First-principles data

crystal	symmetry	system	functional	remark	result
NbW2S5Te	Cm	-0.5% biaxial strain in the (010) plane	vdW-DF	-	electronic density of states near the Fermi level (within about 0.2 eV) 0.362 states/eV per atom
GdPdGa	P-62m	-	GGA-PBEsol	-	electronic density of states near the Fermi level (within about 0.2 eV) 0.721 states/eV per atom; spin polarization near the Fermi level -4.89 %; maximum local spin moment 6.990 Bohr magnetons
Cd3SnTe4	Pm-3m	+1.5% shear strain between [110] and [001]	HSE	-	electronic density of states near the Fermi level (within about 0.2 eV) 0.149 states/eV per atom
SrAuSn2	Cmcm	-2% uniaxial strain along [100]	r²SCAN	-	electronic density of states near the Fermi level (within about 0.2 eV) 0.318 states/eV per atom; ΔE vs. the undeformed cell 1.444 meV per atom; uniaxial normal stress (compression negative) -0.731 GPa
Cu2Fe5Pd	Imm2	-	HISS	-	electronic density of states near the Fermi level (within about 0.2 eV) 0.268 states/eV per atom; spin polarization near the Fermi level -21.84 %; maximum local spin moment 3.325 Bohr magnetons
CoWS2Se2	P-3m1	-	TM	-	electronic density of states near the Fermi level (within about 0.2 eV) 0.707 states/eV per atom
TaMo4	C2/m	-	r²SCAN	-	electronic density of states near the Fermi level (within about 0.2 eV) 0.484 states/eV per atom
Cu7Ag2	P-31m	-	r2SCAN+SOC	doubtful	electronic density of states near the Fermi level (within about 0.2 eV) 0.252 states/eV per atom
CrMo3	Fm-3m	at 5 GPa	vdW-DF2	-	electronic density of states near the Fermi level (within about 0.2 eV) 0.634 states/eV per atom; G_VRH 105.6 GPa; Young's modulus (Voigt–Reuss–Hill average) 276.7 GPa; elastic stiffness coefficient c11 424.3 GPa; elastic stiffness coefficient c12 152.3 GPa; elastic stiffness coefficient c44 89.08 GPa
MgFePd6	P4/mmm	-1% biaxial strain in the (001) plane	GGA-PBEsol	-	electronic density of states near the Fermi level (within about 0.2 eV) 0.892 states/eV per atom; spin polarization near the Fermi level -6.60 %; maximum local spin moment 3.168 Bohr magnetons; magnetocrystalline anisotropy per atom (positive favours an easy axis over an easy plane) 0.013 meV per atom; E_MCA/V (easy axis positive) 0.140 MJ/m³; orbital moment m_orb of the most strongly magnetic element 0.059 Bohr magnetons
NbRu2Cu3Al2	P3m1	-	DFT-LDA	-	electronic density of states near the Fermi level (within about 0.2 eV) 0.431 states/eV per atom
RuPdAs	F-43m	-	GGA-PBEsol	-	electronic density of states near the Fermi level (within about 0.2 eV) 0.446 states/eV per atom; mean Fermi velocity ⟨vF⟩ 6.446 10⁵ m/s; G_VRH 77.86 GPa; Young's modulus (Voigt–Reuss–Hill average) 206.9 GPa; elastic stiffness coefficient c11 346.1 GPa; elastic stiffness coefficient c12 129.6 GPa
V2CrSi6	C222	-	TPSS	-	electronic density of states near the Fermi level (within about 0.2 eV) 0.573 states/eV per atom
Hf4Ti2SiGe3	Amm2	-	SOGGA	-	electronic density of states near the Fermi level (within about 0.2 eV) 0.838 states/eV per atom
vanadium monocarbide	Cmcm	-	AM05	-	electronic density of states near the Fermi level (within about 0.2 eV) 0.515 states/eV per atom; mean Fermi velocity ⟨vF⟩ 4.623 10⁵ m/s
HfTiAu2	C2/m	+1.2% uniaxial strain along [100]	HSE	-	electronic density of states near the Fermi level (within about 0.2 eV) 0.315 states/eV per atom; spin polarization near the Fermi level -1.42 %; maximum local spin moment 1.305 Bohr magnetons